{"formula": "MgBe2S3", "sg": "Cc", "case": "at 600 K", "xc": "r²SCAN", "third-order force as a percentage of the second-order force for classical thermal displacements": 24, "4ph percentage of the scattering rate of heat-carrying modes": 9, "percentage contribution of tunneling to thermal conductivity": 5}